hydroxylated m-ZrO2(-111) with 4.5 bridging OH/nm², band of the O-H stretch of OH bonded to Hf and Zr (one mode per cell) at the reacting site after the step O-H* + HfCl4 → O-HfCl3* + HCl, in-plane cell area of 1.3 nm²; PBEsol (remark: not checked against measurements; the product may have lower forms; rough, from few k-points); infrared intensity (per cell, summed over both in-plane directions) 130 km/mol
(101) surface of α-cristobalite SiO2 with 4.9 Q³ silanols/nm², band of the C-C stretch of CH bonded to two C (mixed with the bend of CH bonded to two C; skeletal bend at Si bonded to C and three O; the 3rd highest in wavenumber of 4 such; one mode per cell) at the reacting site after the step O-H* + SiPh(OMe)3 → O-SiPh(OMe)2* + MeOH, in-plane cell area of 1.6 nm²; rev-vdW-DF2 (remark: not checked against measurements; the product may have lower forms); infrared intensity (per cell, field normal to the surface) 1.1 km/mol
otherwise H-covered Si(001)-2×1, band of the symmetric Si-H stretch of SiH3 bonded to Ge (2 modes per cell) at the reacting site after the step Si2H6(g) → SiH3* + SiH3* (at the two atoms of one dimer (bare Ge and bare Ge)), 2.4 nm² cell; PBEsol (remark: not checked against measurements; the product may have lower forms; rough, from few k-points); infrared intensity (per cell, summed over both in-plane directions) 57 km/mol
β-Si3N4(0001) with no adsorbed species, band of the symmetric Si-N stretch of N bonded to Hf and two Si (mixed with the skeletal bend at Si bonded to Cl, Hf and three N; one mode per cell) at the reacting site after the step HfCl4 → HfCl3* + Cl*, in-plane cell area of 1.5 nm²; HSE06-D3(BJ) (remark: not checked against measurements; the product may have lower forms; less sure, as it couples to atoms that were held); infrared intensity (per cell, field normal to the surface) 130 km/mol
hydroxylated monoclinic HfO2(-111), with 2.3 terminal OH and 2.3 bridging OH per nm², band of the rock of CH3 bonded to N (the 3rd highest in wavenumber of 3 such; 2 modes per cell) at the reacting site after the step O-H* + SiMe2(NMe2)2 → O-SiMe2(NMe2)* + HNMe2, 1.3 nm² cell; r2SCAN+rVV10 (remark: not checked against measurements; the product may have lower forms); infrared intensity (per cell, field normal to the surface) 1.1 km/mol
bare Ru(0001), band of the C-C stretch of CH bonded to two C and Ru (mixed with the bend of CH bonded to two C and Ru; the 3rd highest in wavenumber of 4 such; one mode per cell) at the reacting site after the step aniline → NHPh* + H* (aniline dissociates at a bond to H), 1.0 nm² cell; r2SCAN+rVV10 (remark: not checked against measurements; the product may have lower forms); infrared intensity (per cell, field normal to the surface) 0.1 km/mol
bare molybdenum (110) substrate, band of the in-plane vibration of H bonded to three Mo (the lower in wavenumber of 2 such; one mode per cell) at the reacting site before the step F* + H* → HF (earlier: HF dissociates at a bond to H), in-plane cell area of 1.1 nm²; r2SCAN+rVV10 (remark: not checked against measurements); infrared intensity (per cell, field normal to the surface) 0.1 km/mol
hydroxylated α-Al2O3(0001) with a bridging OH density of 15.3 nm⁻², band of the antisymmetric N-C stretch of CH3 bonded to N (mixed with the bend of OH bonded to two Al; rock of CH3 bonded to N; one mode per cell) at the reacting site after the step O-H* + SiMe2(NMe2)2 → O-SiMe2(NMe2)* + HNMe2, in-plane cell area of 1.4 nm²; PBEsol (remark: not checked against measurements; the product may have lower forms; rough, from few k-points); infrared intensity (per cell, summed over both in-plane directions) 190 km/mol
clean Si0.75Ge0.25(001)-2×1, band of the wag of SiH2 bonded to two Si (mixed with the twist of SiH2 bonded to two Si; one mode per cell) at the reacting site after the step Si2H6(g) → Si2H5* + H* (at the two atoms of one dimer (bare Si and bare Si)), in-plane cell area of 2.4 nm²; PBEsol (remark: not checked against measurements; the product may have lower forms; rough, from few k-points); infrared intensity (per cell, summed over both in-plane directions) 330 km/mol
(2×1)-reconstructed Ge(100) surface with each dimer atom capped by a single H, band of the Mo-Cl stretch of Cl bonded to Mo (mixed with the skeletal bend at Mo bonded to Cl, Ge and two O; one mode per cell) at the reacting site after the step Ge-H* + MoO2Cl2 → Ge-MoO2Cl* + HCl, in-plane cell area of 1.3 nm²; PBEsol (remark: not checked against measurements; the product may have lower forms); infrared intensity (per cell, field normal to the surface) 8.4 km/mol
hydrogen-covered (100) face of Si0.5Ge0.5 (2×1 phase, one H bound to each dimer atom), band of the symmetric Hf-N stretch of N bonded to two C and Hf (mixed with the rock of CH3 bonded to N; one mode per cell) at the reacting site after the step Si-H* + Hf(NMe2)4 → Si-Hf(NMe2)3* + HNMe2, in-plane cell area of 1.2 nm²; rev-vdW-DF2 (remark: not checked against measurements; one random arrangement of the alloy; the product may have lower forms); infrared intensity (per cell, field normal to the surface) 2.4 km/mol
AlN(0001) surface with 75% of the surface Al sites terminated by OH and 25% by H2O, band of the wag of OH2 bonded to Al (the higher in wavenumber of 2 such; 2 modes per cell), in-plane cell area of 1.0 nm²; rev-vdW-DF2 (remark: not checked against measurements; the slab has an unscreened polarization field); infrared intensity (per cell, field normal to the surface) 240 km/mol
H-terminated 4H-SiC(0001) (one H per surface Si atom), band of the symmetric C-H stretch of CH3 bonded to Si (3 modes per cell) at the reacting site after the step Si-H* + SiMe3(NMe2) → Si-SiMe3* + HNMe2, in-plane cell area of 1.0 nm²; PBEsol (remark: not checked against measurements; the product may have lower forms; rough, from few k-points); infrared intensity (per cell, summed over both in-plane directions) 3.4 km/mol
GaN(0001) surface with 75% of the surface Ga sites terminated by NH2 and 25% by NH3, band of the umbrella of NH3 bonded to Ga (3 modes per cell), in-plane cell area of 1.0 nm²; PBEsol (remark: not checked against measurements; the slab has an unscreened polarization field; rough, from few k-points); infrared intensity (per cell, summed over both in-plane directions) 15 km/mol